Simulation summary

Q: What does HSE06 give for an Ag-for-Pd substitution (next to 4 Al and 8 Pd) in tetragonal TaPd$_{6}$Al (P4/mmm, No. 123) (1 in 24)?
A: The DOS within ~0.4 eV of E$_{F}$ is 0.264 states/eV per atom.

Q: What does PBEsol give for a Pb-for-Sn substitution (next to 1 Ge and 3 Sn) in monoclinic Sn$_{5}$Ge$_{2}$Si$_{5}$ (Pm, No. 6) (1 in 10)?
A: The DOS within ~0.4 eV of E$_{F}$ is 0.155 states/eV per atom.

Q: What does WC give for tetragonal ordered BaIn$_{2.5}$Ga$_{1.5}$ (P$\bar{4}$m2, No. 115) (remark: doubtful: it includes the strain energy of another functional's geometry)?
A: The ΔE$_{f}$ is -0.5 eV atom⁻¹.

Q: What does LDA give for a (10$\bar{1}$0) slab of hexagonal Sr$_{6}$ZnBi$_{2}$ (P$\bar{6}$2m, No. 189) (7.6 Å film) (remark: doubtful: it includes the strain energy of another functional's geometry)?
A: The surface energy per unit area is 0.7 J/m².

Task: estimate the PBEsol result for trigonal Ni$_{7}$Cu$_{2}$ (P$\bar{3}$1m, No. 162).
Answer: DOS within ~0.2 eV of E$_{F}$ 1.494 states/eV per atom, spin polarization around the Fermi energy -73.13 %, G$_{VRH}$ 94.24 GPa, E$_{Hill}$ 246.8 GPa, elastic tensor component C$_{11}$ 373.0 GPa and elastic tensor component C$_{12}$ 149.8 GPa

Q: What does PBEsol give for monoclinic La$_{2}$PtGa (P2$_{1}$/m, No. 11)?
A: The softest optical mode frequency at q = 0 (negative if unstable) is 44.30 cm^-1.

Task: estimate the MACE-MPA-0 (machine-learned potential) result for Pd3NiS4 (P42/m).
Answer: volume 17 Å^3/atom

Q: What does r2SCAN give for orthorhombic Ta$_{2}$NbW$_{5}$ (Pmm2, No. 25)?
A: The DOS within ~0.4 eV of E$_{F}$ is 0.747 states/eV per atom.

Task: estimate the r2SCAN result for W substituting for Mo (next to 4 Mo, 1 Ta and 3 Ti) in Ti3TaMo8 (Immm) (1 in 24).
Answer: substitution energy E$_{sub}$ 0.1 eV

Task: estimate the r2SCAN result for a (100) slab of tetragonal AgCuSb (I4/mmm, No. 139) (4.2 Å film).
Answer: surface energy per unit area 0.7 J/m²

Q: What does PBEsol give for a W-for-Zr substitution in hexagonal Hf$_{2}$ZrNbN$_{4}$ (P$\bar{6}$m2, No. 187) (1 in 4)?
A: The DOS within ~0.4 eV of E$_{F}$ is 0.345 states/eV per atom.

Task: estimate the r2SCAN result for a (100) slab of tetragonal Ba$_{4}$As$_{2}$O (I4mm, No. 107) (5.1 Å film).
Answer: surface energy per unit area 0.4 J/m²

Task: estimate the r2SCAN result for Pd4BiSe (C2/m).
Answer: DOS within ~0.4 eV of E$_{F}$ 0.478 states/eV per atom

Task: estimate the r2SCAN result for a (100) slab of tetragonal Y$_{4}$CS$_{3}$ (I4/mmm, No. 139) (13.4 Å film).
Answer: DOS within ~0.2 eV of E$_{F}$ 0.351 states/eV per atom

Q: What does PBEsol give for BN (F-43m)?
A: The calculated band gap E$_{g}$ is 4.3 eV.
As measured, it has a band gap of 6.5 eV (cubic, 300 K).

Task: estimate the PBEsol+DMFT result for hexagonal LiNbO$_{2}$ (lithium niobite) (P6$_{3}$/mmc, No. 194).
Answer: maximum PM-phase persistent d-shell moment 0.058 μB and largest instantaneous d-shell moment m$_{inst}$ 1.512 μB